r²SCAN run on Ta₄N₅ [I4/m] finished: formation energy = -1.27 eV per atom